Simulation summary

Compound  Symmetry  Functional  Result
In3S4  C2/m  r2SCAN+D4  mean density of states in a window of roughly ±0.2 eV centred on E$_{F}$ 0.156 states/eV per atom
Cu3AsSe4  P-43m  PET-OMat-S (machine-learned potential)  lowest optical phonon frequency at Γ (imaginary shown as negative) 52.54 1/cm
orthorhombic C$_{2}$Cl$_{4}$N$_{3}$P  No. 63  LDA  m$_{e}$* 3.80 m_e
monoclinic Tl$_{2}$HfCl$_{4}$Br$_{2}$  No. 12  HSE06  mean atomic volume 32 Å3/atom